Computed values

MoReS4 (P-6m2), at 6 GPa; DFT-LDA; density of electronic states g(E) within roughly 0.2 eV on either side of the Fermi level 0.438 states/eV per atom
Ti2NbVN4 (C2/m), +2.4% biaxial strain in the (001) plane; GGA-PBEsol; density of electronic states g(E) within roughly 0.2 eV on either side of the Fermi level 0.474 states/eV per atom; ΔE vs. the undeformed cell 19.82 meV per atom; average of the two in-plane principal stresses (tension taken as positive) 13.77 GPa
RuCoPtCu (P4mm); WC; density of electronic states g(E) within roughly 0.2 eV on either side of the Fermi level 0.904 states/eV per atom; Fermi velocity averaged over the Fermi surface 3.164 10⁵ m/s; spin polarization near the Fermi level -18.72 %; maximum local spin moment 0.695 μ_B
Sn2TiTaO6 (Pmm2); optB88-vdW; density of electronic states g(E) within roughly 0.2 eV on either side of the Fermi level 0.398 states/eV per atom
rock-salt ErSb; WC (remark: doubtful: the run may have ended in a false, metastable or unconverged electronic or spin state); density of electronic states g(E) within roughly 0.2 eV on either side of the Fermi level 8.866 states/eV per atom; Fermi velocity averaged over the Fermi surface 0.376 10⁵ m/s; spin polarization near the Fermi level -94.87 %
TiCo2Cu (P3m1); PW91; density of electronic states g(E) within roughly 0.2 eV on either side of the Fermi level 0.887 states/eV per atom; Fermi velocity averaged over the Fermi surface 2.584 10⁵ m/s; spin polarization near the Fermi level -30.26 %; maximum local spin moment 1.611 μ_B
YGa3B3 (R3m); GGA-PBEsol; density of electronic states g(E) within roughly 0.2 eV on either side of the Fermi level 0.293 states/eV per atom
ScTaPd6 (P4/mmm), +1.5% uniaxial strain along [110]; GGA-PBEsol (remark: doubtful); density of electronic states g(E) within roughly 0.2 eV on either side of the Fermi level 0.245 states/eV per atom
WReO6 (P4/mmm), -1.5% biaxial strain in the (110) plane; GGA-PBE; density of electronic states g(E) within roughly 0.2 eV on either side of the Fermi level 0.165 states/eV per atom; average of the two in-plane principal stresses (tension taken as positive) -6.860 GPa
LaY2 (P-6m2), +1.2% uniaxial strain along [11-20]; GGA-PBEsol; density of electronic states g(E) within roughly 0.2 eV on either side of the Fermi level 1.821 states/eV per atom; ΔE vs. the undeformed cell 0.656 meV per atom; uniaxial stress σ (positive in tension) 0.597 GPa
Ag3Cu3Sn2 (Pm), -1% biaxial strain in the (001) plane; PBE+D3(BJ); density of electronic states g(E) within roughly 0.2 eV on either side of the Fermi level 0.249 states/eV per atom
LuNi4Sn (F-43m), +0.5% biaxial strain in the (001) plane; GGA-PBE; density of electronic states g(E) within roughly 0.2 eV on either side of the Fermi level 0.894 states/eV per atom; ΔE vs. the undeformed cell 0.322 meV per atom; average of the two in-plane principal stresses (tension taken as positive) 0.821 GPa